Simulation summary

## TiVZn4 (F-43m)
LDA results
remark: not the ground state; doubtful: differences from other cells or methods may come from unequal k-meshes, smearings or other settings
largest on-site spin moment: 1.161 μB

## Fr2MnI2Cl4 (I4/mmm, tetragonal)
HSEsol results
remark: doubtful: the cells may differ in a second way, such as a distortion that only some of them made, so their differences needn't come from the stated change
largest on-site spin moment: 3.386 μB